1. m-LaNbO4, conduction electrons: HSE06+SOC Seebeck coefficient at 300 K (doping 1e+18 per cm³) -579 μV/K, Seebeck coefficient at 300 K (doping 1e+19 per cm³) -384 μV/K, Seebeck coefficient at 300 K (doping 1e+20 per cm³) -212 μV/K, Seebeck coefficient at 300 K (doping 1e+21 per cm³) -96 μV/K
2. Li3BS3 (No. 62), holes: r2SCAN+SOC Seebeck coefficient at 300 K (doping 1e+18 per cm³) 655 μV/K, Seebeck coefficient at 300 K (doping 1e+19 per cm³) 457 μV/K, Seebeck coefficient at 300 K (doping 1e+20 per cm³) 266 μV/K, Seebeck coefficient at 300 K (doping 1e+21 per cm³) 108 μV/K
3. vacancy-ordered double perovskite Cs2TeBr6, conduction electrons: r2SCAN+SOC Seebeck coefficient at 300 K (doping 1e+18 per cm³) -514 μV/K, Seebeck coefficient at 300 K (doping 1e+19 per cm³) -318 μV/K, Seebeck coefficient at 300 K (doping 1e+20 per cm³) -140 μV/K, Seebeck coefficient at 300 K (doping 1e+21 per cm³) -36 μV/K
4. CdInPSe (R3m), electrons: HSE06+SOC Seebeck coefficient at 300 K (doping 1e+18 per cm³) -197 μV/K, Seebeck coefficient at 300 K (doping 1e+19 per cm³) -64 μV/K